Formula	Space group	Functional	Result
MnGeO4	I41md	r2SCAN+U	B0 250 GPa
monoclinic Zn2Ni4Ca3	C2/m	r²SCAN	Vzz(Zn) 7.33 ×10²¹ V/m²; asymmetry parameter η of the Zn EFG tensor 0.56; Zn quadrupolar coupling constant CQ (absolute value) 21.6 MHz; Zn NQR frequency ν_NQR (highest line) 6.15 MHz